{"compound": "Zr3PdNiCuAl3", "space_group": "P-6", "system": "neutral Pd-on-Al antisite, 27-atom cell", "method": "r2SCAN", "DOS within ~0.4 eV of E_F [states/eV per atom]": 0.659}
{"compound": "orthorhombic CuBi", "space_group": "Pmma, orthorhombic", "system": "isolated sheet, 2 layers thick", "method": "r2SCAN+D4+SOC", "vacuum work function [eV]": 3.8}